Calculated properties

PBEsol gives As2 In3 P1 in P3m1, #156 a formation energy of -0.2 eV atom⁻¹.

rev-vdW-DF2 predicts that ordered PtSSe0.5Te0.5 in C2/m, #12 (+1% [010] uniaxial strain) has an electronic density of states near the Fermi level (within about 0.4 eV) of 0.280 states/eV per atom, an E_strained − E_unstrained of 0.763 meV atom⁻¹ and an applied uniaxial stress (σ > 0 for tension) of 1.166 GPa.

PET-OMAD-S (machine-learned potential) gives Ga2 P2 Sr1 in P63/mmc, #194 (in the unit cell of CaGa2P2) a bulk modulus of 80 GPa.

PET-OMat-S (machine-learned potential) predicts that B2 Co2 Mn1 Ni1 in Cm, #8 has a formation energy of -0.3 eV atom⁻¹.

WC predicts that BaPbZr2O6 in P4/mmm has an atomic volume of 14 Å^3/atom.

SevenNet-0 (machine-learned potential) predicts that Al1 P1 Te4 in I222, #23 (remark: doubtful: it includes the strain energy of another functional's geometry) has a formation energy of -0.1 eV atom⁻¹.

GFN1-xTB (tight binding) gives TiO2 in P3221 (-1.6% uniaxial strain along [1-100]) a directionally averaged hole effective mass (harmonic mean) of 2.649 m₀, an E_strained − E_unstrained of 0.629 meV atom⁻¹ and an applied uniaxial stress (σ > 0 for tension) of -0.724 GPa. In experiments on unstrained TiO2 (anatase, I41/amd), the hole mass is 0.8 m_e (298 K).

PBEsol gives Nb4 Se8 V1 in P63/mmc, #194 a computed VBM–CBM gap of 0.0 eV.